First-principles data

* (100) LaCuIrGe2 surface (I-4m2, no. 119), d_slab = 8.3 Å: BEEF-vdW calculated band gap 0.0 eV
* (100) SrNi2P2 surface (I4/mmm, no. 139), d_slab = 15.6 Å: r2SCAN meta-GGA density of states within about 0.2 eV of the Fermi level 0.619 states/eV per atom
* Ca2IrRh3 (R-3m, no. 166), neutral vacant Rh site (Va_Rh), 24-atom supercell, elemental reference states: HSE06 hybrid DFT (remark: doubtful: it includes the strain energy of another functional's geometry) formation energy 1.7 eV
* Al10Ge2O19 (Cmc21), P substituting for O (site 15 of 15), 1 in 38: DFT-LDA (remark: doubtful: the moment doesn't fit the electron count, so bands are partly filled on this k-mesh) net spin moment of the cell 0.500 μB, largest spin moment on one atom 0.158 μB